First-principles data

polar orthorhombic HfO2 [No. 29], Ta at the Hf position, charge -2, spin 1/2, about C1 symmetry / DD-PBE0 on HSE06 geometries (remark: this charge is never the stable one; the electron may be partly the host's own) / net spin on all the Hf atoms: 0.12 electrons / net spin on all the O atoms: 0.26 electrons / net spin on all the Ta atoms: 0.63 electrons